Simulation summary

Ra<sub>2</sub>OsO<sub>5</sub>(OH) [No. 8] by r2SCAN meta-GGA → size of the spin moment per osmium atom with spin-orbit interaction included 0.32 Bohr magnetons
Ti<sub>2</sub>MoIr [No. 123] by r2SCAN meta-GGA → ε<sub>2</sub>^inter(0.5 eV) 68, ε<sub>2</sub>^inter(0.75 eV) 35, ε<sub>2</sub>^inter(1 eV) 27, ε<sub>2</sub>^inter(1.25 eV) 27, ε<sub>2</sub>^inter(1.5 eV) 30, ε<sub>2</sub>^inter(2 eV) 35